First-principles data

1. PCl₃ on a Si(100)-(2×1) slab whose dimer atoms each carry one H, not dissociated, surface concentration 0.85E14 cm-2: HSE06-D3//r2SCAN+rVV10 (remark: not checked against measurements; at best metastable, as a reacted form is lower in r2SCAN+rVV10) E_ad (negative values indicate attraction to the surface) -0.47 eV
2. Cl₂ on the clean, siloxane-closed (0001) surface of α-quartz SiO₂, not dissociated, surface concentration 0.70E14 cm-2: ωB97M-V//r2SCAN+rVV10 (remark: not checked against measurements) E_ad (negative values indicate attraction to the surface) -0.21 eV
3. SiCl₄ adsorbed on hydroxylated wurtzite ZnO(101̄0), with 3.0 terminal OH, 3.0 bridging OH and 3.0 H₂O per nm², not dissociated, surface concentration 0.75E14 cm-2: rev-vdW-DF2//r2SCAN+rVV10 (remark: not checked against measurements; partly dissociated, with a bond stretched by over 18%; at best metastable, as a reacted form is lower in r2SCAN+rVV10; a bond of the surface opens) E_ad (negative values indicate attraction to the surface) -0.37 eV
4. AlEt3 adsorbed on amorphous Al2O3 with 7.2 OH per nm², not dissociated, surface concentration 0.90E14 cm-2: RPBE-D3//r2SCAN+rVV10 (remark: not checked against measurements; one small patch, and a learned potential made the glass; counts from the monomer, though the vapour can be largely dimers; the surface is metastable, as it has a lower form) E_ad (negative values indicate attraction to the surface) -1.81 eV